Calculated properties

[PBEsol on HSE06 geometries] c-indium(III) oxide, substitutional ruthenium impurity at the indium site (Ru_{In}), charge +1, spin 1, on the In site with 6 O at a mean 2.18 Å, about Ci symmetry, nucleus: In with 6 O at 2.12 to 2.22 Å, 3.83 Å from the atom with the most spin, mean of 2 alike: indium-115 quadrupole coupling constant eQV_zz/h = -117 MHz, net unpaired spin inside the atomic Voronoi polyhedron = 0.001 electrons
[r2SCAN on HSE06 geometries] InGaZnO4 in P2/m, Rh on Ga's site, Ga and Zn ordered in rows, charge 0, spin 1, about Cs symmetry, nucleus: In with 6 O at 2.16 to 2.24 Å, 3.67 Å from the atom with the most spin: indium-115 quadrupole coupling constant eQV_zz/h = 187 MHz, net unpaired spin inside the atomic Voronoi polyhedron = 0.001 electrons